Computed values

According to HSE06, SrCoIn (space group Pnma) has an E_form of 0.34 eV per atom.
At the r²SCAN level, Na2AlH5 (space group P4/mmm) shows an E_form of -0.21 eV per atom.